crystal  space group  system  method  remark  result
MgCd2Zn3S6  P3m1  Cl substitutional on S (ClS) (site 3 of 6), substitution level 1/24  HSE06  -  calculated widest gap near the Fermi level 2.363 eV; calculated gap between filled and empty levels 0.000 eV
Mg3Cd3S5Se  Pm  Al substitutional on Mg (AlMg) (site 3 of 3), substitution level 1/6  HSE06  -  calculated widest gap near the Fermi level 2.102 eV; calculated gap between filled and empty levels 0.000 eV
Ba4LiAg3Hf2S10  P1  -  PBEsol  -  density 5.522 g/cm³; mean distance to the nearest neighbour 2.562 Å; lattice constant a 7.049 Å; lattice constant b 8.021 Å; lattice constant c 9.100 Å; mean distance from Li to its 4 nearest neighbours 2.396 Å
CdSn3Te4  P4/mmm  -  r2SCAN  -  lattice constant a 4.454 Å; lattice constant c 12.57 Å; density 6.518 g/cm³; mean distance to the nearest neighbour 3.104 Å; mean distance from Cd to its 6 nearest neighbours 3.128 Å
Ba3MgAg2  P4/mmm  neutral Ag vacancy defect (VAg), 24-atom supercell, referenced to the pure elements  WC  doubtful: it includes the strain energy of another functional's geometry  defect formation energy 1.00 eV
ZrPd2Cu  Pmmn  (100) surface, 6.8 Å film  rev-vdW-DF2  -  work function 4.44 eV
Y3MoC3  Cmcm  neutral C vacancy defect (VC) (site 2 of 2), supercell size: 28 atoms  HSE06  -  density of states within about 0.4 eV of the Fermi level 0.429 states/eV per atom
ZnTiF6  R-3  Ga substitutional on Zn (GaZn), substitution level 1/4  PBEsol  -  net spin moment of the cell 1 μB; largest spin moment on one atom 0.252 μB